Calculated properties

With ωB97M-V/C-PCM//B3LYP-D4, we obtain for the aqueous Si(OH)3-GeH3 + HF reaction (Si–Ge cleavage, SiGe cluster model) (3 extra explicit H2O, [etchant] = 1 M, associative pathway) (remark: this method missed its lab check; in ωB97M-V/SMD it lies below a neighboring minimum, so is no barrier from that side) a free energy of the H-transfer transition state TS3 relative to the isolated reactants at 25 °C of 29.4 kJ mol⁻¹.
Calculations on the reaction of the HF2⁻ anion with Y(OH)F(H2O)–OY(OH)2(H2O) (model compound for Y2O3) that cleaves the Y–O linkage in water (3 additional explicit water molecules, 1 M etchant, pathway in which the metal first binds the incoming group) with LC-ωPBE-D3(BJ)/SMD//B3LYP-D4 (remark: this method missed its lab check; no saddle was found, so a constrained structure stands in for it; includes the metal's uptake of water; the metal may hold too few waters; forms with a further bridge, which can be much lower, were left out) yield a Gibbs energy ΔG of the Y–O bond-breaking transition state TS3 at 25 °C referenced to infinitely separated reactants of -81.2 kJ mol⁻¹.
Calculations on the hydrolysis of Si(OSiH3)3-NHSiH3 (a SiON cluster model) at the Si-N bond by liquid water (associative reaction in pure water with 3 more waters included explicitly) with PBE0-D3(BJ)/SMD//B3LYP-D4 (remark: this method missed its lab check; in ωB97M-V/SMD it lies below a neighboring minimum, so is no barrier from that side) yield a free energy of the H-transfer transition state TS3 relative to the isolated reactants at 25 °C of 70.6 kJ mol⁻¹.
With PBE0-D3(BJ)/SMD//B3LYP-D4, we obtain for the oxidative attack of aqueous H2O2, accompanied by the F⁻ ion, on the Ge–Si bond of the SiGe model cluster GeH2(SiH3)-SiH3 (3 more explicit waters, c(etchant) = 1 mol/L, etchant preassembled, oxidation in multiple steps) (remark: this method missed its lab check; no saddle was found, so a constrained structure stands in for it) a ΔG‡ for Si-O bond formation via TS3 measured from the separated reactants at 25 °C of 66.5 kJ mol⁻¹.
Calculations on the reaction of the HF2⁻ anion with SiH3–SnH3 (model compound for SiGeSn) that cleaves the Si–Sn linkage in water (3 extra explicit H2O, [etchant] = 1 M, associative pathway) with LC-ωPBE-D3(BJ)/SMD//B3LYP-D4 (remark: this method missed its lab check; in ωB97M-V/SMD it lies below a neighboring minimum, so is no barrier from that side) yield a G(TS3) − ΣG(isolated reactants) for Si–F bond making with H transfer at 25 °C of 64.9 kJ mol⁻¹.
Calculations on the aqueous cleavage of the Si-H bond of SiH(SiH3)2-H (a cluster model of silicon) by OH⁻ with N(CH3)4⁺ (microsolvated by 3 additional H2O, c(preassociated etchant) = 1 mol/L, associative path) with LC-ωPBE-D3(BJ)/SMD//B3LYP-D4 (remark: this method missed its lab check; in ωB97M-V/SMD it lies below a neighboring minimum, so is no barrier from that side) yield a free energy of the H-transfer transition state TS3 relative to the isolated reactants at 25 °C of 55.0 kJ mol⁻¹.
Calculations on the reaction SiH2(OH)-SiH2OH + HF2⁻ (Si-Si cleavage, aqueous, Si cluster model) (3 extra explicit H2O, [etchant] = 1 M, associative pathway) with ωB97M-V/C-PCM//B3LYP-D4 (remark: this method missed its lab check; in ωB97M-V/SMD it lies below a neighboring minimum, so is no barrier from that side) yield a free energy of the third transition state (2 hydrogen transfers) relative to the isolated reactants at 25 °C of 45.4 kJ mol⁻¹.
With r2SCAN-D4/SMD//B3LYP-D4, we obtain for the aqueous cleavage of the Si-N bond of Si(NHSiH3)2F-NHSiH3 (a cluster model of silicon nitride) by H2F3⁻ (3 further explicit waters, etchant at 1 mol/L, associative path) (remark: this method missed its lab check) a Gibbs energy ΔG of the Si–N bond-breaking transition state TS3 at 25 °C referenced to infinitely separated reactants of 6.4 kJ mol⁻¹ and a ΔG of the product complex vs. separated reactants (25 °C) of -63.8 kJ mol⁻¹.
Calculations on the aqueous cleavage of the Ti-N bond of Ti(OH)3-NHTi(OH)3 (a cluster model of the oxidised surface of a nitride of Ti) by two HF (3 further explicit waters, etchant at 1 mol/L, its parts already together, a path on which the metal first binds the new group) with PBE0-D3(BJ)/SMD//B3LYP-D4 (remark: this method missed its lab check; no saddle was found, so a constrained structure stands in for it; includes the metal's uptake of water; the metal may hold too few waters; forms with a further bridge, which can be much lower, were left out) yield a Gibbs energy ΔG of the Ti–N bond-breaking transition state TS3 at 25 °C referenced to infinitely separated reactants of -48.9 kJ mol⁻¹.
Calculations on the aqueous cleavage of the Si-O bond of SiF3-OGe(OH)3 (a cluster model of SiGe's oxide) by acid hydrolysis with H3O⁺ (3 further explicit waters, etchant at 1 mol/L, associative path) with ωB97M-V/C-PCM//B3LYP-D4 (remark: this method missed its lab check; in ωB97M-V/SMD it lies below a neighboring minimum, so is no barrier from that side; probably too high, as the hydronium must stay beside the bond) yield a free energy of the H-transfer transition state TS3 relative to the isolated reactants at 25 °C of 63.9 kJ mol⁻¹.
Calculations on acid hydrolysis of the Si–C bond in the low-k organosilicate cluster model SiF3-CH3 by aqueous H3O⁺ (3 extra explicit H2O, [etchant] = 1 M, associative pathway) with DLPNO-CCSD(T)/CBS//B3LYP-D4 plus ωB97M-V/SMD solvation (remark: this method missed its lab check; in ωB97M-V/SMD it lies below a neighboring minimum, so is no barrier from that side; probably too high, as the hydronium must stay beside the bond) yield a Gibbs energy ΔG of the Si–O bond-breaking transition state TS3 at 25 °C referenced to infinitely separated reactants of 101.3 kJ mol⁻¹.
With ωB97M-V/SMD//B3LYP-D4, we obtain for the aqueous cleavage of the In-O bond of In(OH)2(H2O)-OZn(OH)(H2O)2 (a cluster model of an oxide of In, Ga, Zn or Sn, such as IGZO or ITO) by HF with H3O⁺ (1 M pre-complexed etchant, +3 explicit H2O, new metal-ligand bond forms first) (remark: this method missed its lab check; in ωB97M-V/SMD it lies below a neighboring minimum, so is no barrier from that side; includes the metal's uptake of water; the metal may hold too few waters; forms with a further bridge, which can be much lower, were left out) a Gibbs energy ΔG of the In–O bond-breaking transition state TS3 at 25 °C referenced to infinitely separated reactants of -77.1 kJ mol⁻¹.
With LC-ωPBE-D3(BJ)/SMD//B3LYP-D4, we obtain for Si–N bond cleavage by aqueous OH⁻ in the silicon nitride cluster model Si(NH2)3-NH2 (3 extra explicit H2O, [etchant] = 1 M, associative pathway) (remark: this method missed its lab check; in ωB97M-V/SMD it lies below a neighboring minimum, so is no barrier from that side) a ΔG(TS3, Si–N cleavage + H transfer) vs. separated reactants at 25 °C of 35.0 kJ mol⁻¹.
With LC-ωPBE-D3(BJ)/SMD//B3LYP-D4, we obtain for the aqueous cleavage of the Sn-O bond of Sn(CH3)(OH)2-OSn(OH)2CH3 (a cluster model of a tin-oxo resist) by two HF (1 M pre-complexed etchant, +3 explicit H2O, new metal-ligand bond forms first) (remark: this method missed its lab check; no saddle was found, so a constrained structure stands in for it; includes the metal's uptake of water; the metal may hold too few waters; forms with a further bridge, which can be much lower, were left out) a ΔG‡ for Sn-F bond formation via TS3 measured from the separated reactants at 25 °C of -17.6 kJ mol⁻¹.
With r2SCAN-D4/SMD//B3LYP-D4, we obtain for the aqueous Ga(OH)2(H2O)-PH2 + HCl reaction (Ga–P cleavage, GaP cluster model) (1 M pre-complexed etchant, +3 explicit H2O, new metal-ligand bond forms first) (remark: this method missed its lab check; in ωB97M-V/SMD it lies below a neighboring minimum, so is no barrier from that side; includes the metal's uptake of water; the metal may hold too few waters) a Gibbs energy ΔG of the Ga–P bond-breaking transition state TS3 at 25 °C referenced to infinitely separated reactants of -33.6 kJ mol⁻¹.
With LC-ωPBE-D3(BJ)/SMD//B3LYP-D4, we obtain for the aqueous cleavage of the Ge-O bond of GeCl2(OH)-OGeH3 (a cluster model of GeO2) by HF (3 further explicit waters, etchant at 1 mol/L, associative path) (remark: this method missed its lab check; the vibrations don't confirm a saddle) a Gibbs energy ΔG of the Ge–O bond-breaking transition state TS3 at 25 °C referenced to infinitely separated reactants of 42.5 kJ mol⁻¹.